First-principles data

With HSE06 hybrid DFT, we obtain for interstitial H near the interface of Al2SiO5 on GaN(0001) (2.8 Å into the amorphous Al2SiO5 from interface 2, the N face, (000-1), of GaN against Al2SiO5, bonded to 1 O at charge +1, bonded to 1 Al at charge -1) (remark: one site in one model; one charge is only metastable; its depth differs with its charge; this method missed its lab check) a transition level above valence band of amorphous Al2SiO5 (+1/-1) of 4.47 eV and a transition level below conduction band of amorphous Al2SiO5 (+1/-1) of 1.25 eV.